Computed values

Calculations on a free-standing (001) film of 6 cation layers cut from monoclinic (P21/c) HfO2 (2×1 cell, bare, doped with 1 Mg for Hf and 1 O vacancy per 53 Å² cell, dopants in the second cation layer) with PBEsol on r2SCAN+rVV10 geometries (remark: not checked against measurements) yield an E_sol, Mg from rock-salt MgO, monoclinic HfO₂ given off of 0.953 eV per Mg and a vacuum-level offset of the doped film minus that of the undoped film (dopant-side face relative to the opposite face) of 0.47 eV.
With r2SCAN+rVV10, we obtain for a free-standing (10-10) film of 6 cation layers cut from wurtzite (P63mc) ZnO (2×1 cell, bare, doped with 1 Mg for Zn per 34 Å² cell, dopants in the middle layers) (remark: not checked against measurements) a solution energy (taking up rock-salt MgO and giving off wurtzite ZnO) of 0.247 eV per Mg and a magnitude of the doping-induced change in the vacuum-level step of 0.00 eV.